DFT results

With r²SCAN on HSE06 geometries, we obtain for the (C_N–C_N) defect complex in wurtzite AlN (charge +1, spin 1/2, about Cs symmetry, nucleus: N with 4 Al at 1.86 to 1.90 Å, 3.16 Å from the atom with the most spin, mean of 2 alike) (remark: this charge is never the stable one) a ¹⁴N NQCC of -0.33 MHz and a net spin within the atom's Voronoi cell of 0.025 electrons.